Compound & System & Method & Remark & Lower end of the band's harmonic frequency range [1/cm] & Highest harmonic frequency in the band [1/cm] & Harmonic frequency (E ⊥ surface) [1/cm] & Harmonic frequency for in-plane polarization [1/cm] \\
\hline
SiO$_{2}$(101) (α-cristobalite, 4.9 single silanols/nm²) & band of the Si-O stretch of OH bonded to Si (mixed with the bend of OH bonded to Si; motion of the slab's own bonds; the lower in wavenumber of 2 such; 3 modes per cell) at the reacting site before the step Al-O-H* + HfCl4 → Al-O-HfCl3* + HCl (earlier: AlMe3 monomer binds at O-H and loses Me as CH4, then H2O replaces the grafted group's Me with OH, releasing CH4 (twice)), lateral cell size 1.6 nm² & r²SCAN+rVV10 & such values missed their lab check in r2SCAN+rVV10 & 899 & 929 & 920 & 913 \\